r2SCAN + SOC predicts that Pt5Ga3 (space group Cmmm) (r2SCAN structure, axes c < a < b) (remark: the lattice has imaginary phonons at 295 K in one or more functionals) has a (ρ₀λ)_a, constant mean free path of 10.2 ×10⁻¹⁶ Ω m², a ρ₀λ product along b (constant mean free path approximation) of 32.5 ×10⁻¹⁶ Ω m², a (ρ₀λ)_c, constant mean free path of 13.4 ×10⁻¹⁶ Ω m² and a resistivity-mean free path product ρλ in the constant-λ approximation (from the orientationally averaged conductivity) of 14.8 ×10⁻¹⁶ Ω m².